Compound  Space group  System  Method  Lowest optical phonon frequency at Γ (imaginary shown as negative) [1/cm]
Ga₄Cu₃PdBa₂  P4̄m2  -  GGA-PBEsol  33.41
CdInTlGeS₄  I222  -  PET-MAD-S 1.6 (machine-learned potential)  -30.87
Na4TaNb3N8  P-4  -  SevenNet-l3i5 (machine-learned potential)  83.25
SrScPt2Ga2  P-3m1  -  HSEsol  64.13
Bi₆In₃SbAs₂  C2/m  -  PET-MAD-S 1.6 (machine-learned potential)  -35.33
SnCu₂Sb  P6̄m2  -  PET-OMat-S (machine-learned potential)  89.10
HfCu₂BeTe₄  I4̄  -  PET-MAD-S 1.6 (machine-learned potential)  43.43
AgZrHf  P4/nmm  -  PET-MAD-S 1.6 (machine-learned potential)  71.63
Cu₆WTi₂  P6/mmm  -  PET-MAD-S 1.6 (machine-learned potential)  46.30
Sn₂TeSe₆  P3̄1m  -  MACE-MPA-0+D3(BJ) (machine-learned potential)  49.53
TiSnS₂Se₂  -  freestanding sheet  PET-OMat-S (machine-learned potential)  -110.7
Cd₂PtY₃  P3̄m1  -  SevenNet-0 (machine-learned potential)  -35.56